[r2SCAN + a wind-force scattering model] aluminium in Fm-3m, impurity-diffusion jump of one copper atom into a neighboring aluminum vacancy, d = 2.83 Å, Δ(x, y, z) = (0, 0.5, 0.5) in fractional coordinates (remark: this method missed its lab check): wind effective valence times resistivity, K, with the current parallel to the atomic jump (negative sign for a wind force along the electron flow) = -91 μΩ cm
[LAK + a wind-force scattering model] elemental tantalum in Im-3m, impurity-diffusion jump of one palladium atom into a neighboring tantalum vacancy, d = 2.86 Å, Δ(x, y, z) = (0.5, 0.5, 0.5) in fractional coordinates (remark: the same calculation in r2SCAN missed its lab check; its sign is often wrong in transition metals): wind effective valence times resistivity, K, with the current parallel to the atomic jump (negative sign for a wind force along the electron flow) = 21 μΩ cm
[PBEsol + a wind-force scattering model] niobium trialuminide in I4/mmm, hop of a host Al atom into an adjacent Al vacancy, Al(2b) → Al(4d) jump, d = 2.88 Å, fractional displacement (-0.5, 0, -0.25), D0_22 structure (remark: the same calculation in r2SCAN missed its lab check; the scattering model may not suit this case; may be far off, as the crystal has few carriers; the calculated sign isn't robust; its sign is often wrong in transition metals): wind effective valence times resistivity, K, with the current parallel to the atomic jump (negative sign for a wind force along the electron flow) = -23 μΩ cm
[r2SCAN + a wind-force scattering model] scandium monosilicide in Cmcm, hop of a host Sc atom into an adjacent Sc vacancy, d = 3.31 Å, Δ(x, y, z) = (0, 0.28, -0.5) in fractional coordinates (remark: this method missed its lab check; its sign is often wrong in transition metals): wind effective valence times resistivity, K, with the current parallel to the atomic jump (negative sign for a wind force along the electron flow) = -120 μΩ cm, electron-wind force coefficient K, Z_wind × ρ, b-axis current (minus sign means driven along the electron flow) = -213 μΩ cm, wind effective valence multiplied by resistivity, K, for current flow parallel to c (negative sign for a wind force along the electron flow) = 91 μΩ cm
[RPBE + a wind-force scattering model] wolfram in Im-3m, impurity-diffusion jump of one gallium atom into a neighboring tungsten vacancy, d = 2.74 Å, Δ(x, y, z) = (0.5, 0.5, 0.5) in fractional coordinates (remark: the same calculation in r2SCAN missed its lab check; the calculated sign isn't robust; its sign is often wrong in transition metals): wind effective valence times resistivity, K, with the current parallel to the atomic jump (negative sign for a wind force along the electron flow) = 25 μΩ cm
[PBEsol + a wind-force scattering model] copper dialuminide in I4/mcm, hop of a host Cu atom into an adjacent Cu vacancy, d = 4.24 Å, Δ(x, y, z) = (-0.5, -0.5, 0) in fractional coordinates (remark: the same calculation in r2SCAN missed its lab check; the jump passes through an intermediate minimum): wind effective valence times resistivity, K, with the current parallel to the atomic jump (negative sign for a wind force along the electron flow) = -107 μΩ cm
[RPBE + a wind-force scattering model] lutetium monosilicide in Cmcm, hop of a host Lu atom into an adjacent Lu vacancy, d = 3.75 Å, Δ(x, y, z) = (0, 0, -1) in fractional coordinates (remark: the same calculation in r2SCAN missed its lab check; its sign is often wrong in transition metals): wind effective valence times resistivity, K, with the current parallel to the atomic jump (negative sign for a wind force along the electron flow) = -213 μΩ cm
[PBEsol + a wind-force scattering model] gold in Fm-3m, impurity-diffusion jump of one niobium atom into a neighboring gold vacancy, d = 2.92 Å, Δ(x, y, z) = (0, 0.5, 0.5) in fractional coordinates (remark: the same calculation in r2SCAN missed its lab check; not relaxed in its magnetic state; may depend on the cell's size): wind effective valence times resistivity, K, with the current parallel to the atomic jump (negative sign for a wind force along the electron flow) = -763 μΩ cm
[LAK + a wind-force scattering model] Re2Al in I4/mmm, hop of a host Re atom into an adjacent Re vacancy, d = 3.24 Å, Δ(x, y, z) = (0, 0, 0.34) in fractional coordinates (remark: the same calculation in r2SCAN missed its lab check; its sign is often wrong in transition metals): wind effective valence times resistivity, K, with the current parallel to the atomic jump (negative sign for a wind force along the electron flow) = -734 μΩ cm
[RPBE + a wind-force scattering model] elemental ruthenium in P63/mmc, impurity-diffusion jump of one tantalum atom into a neighboring ruthenium vacancy, d = 2.64 Å, Δ(x, y, z) = (0.33, 0.67, 0.5) in fractional coordinates (remark: the same calculation in r2SCAN missed its lab check; its sign is often wrong in transition metals): wind effective valence times resistivity, K, with the current parallel to the atomic jump (negative sign for a wind force along the electron flow) = 113 μΩ cm
[r2SCAN + a wind-force scattering model] calcium disilicide in R-3m, hop of a host Si atom into an adjacent Si vacancy, 3.87 Å hop between symmetry-equivalent Si sites (Wyckoff 6c, shortest bond Si–Si 2.43 Å), jump vector (0, 1, 0) in fractional coordinates (remark: this method missed its lab check; the scattering model may not suit this case; may be far off, as the crystal has few carriers; the jump passes through an intermediate minimum): wind effective valence times resistivity, K, with the current parallel to the atomic jump (negative sign for a wind force along the electron flow) = -231 μΩ cm
[LAK + a wind-force scattering model] OsAl in Pm-3m, hop of a host Os atom into an adjacent Os vacancy, d = 3 Å, Δ(x, y, z) = (1, 0, 0) in fractional coordinates (remark: the same calculation in r2SCAN missed its lab check; its sign is often wrong in transition metals): wind effective valence times resistivity, K, with the current parallel to the atomic jump (negative sign for a wind force along the electron flow) = -100 μΩ cm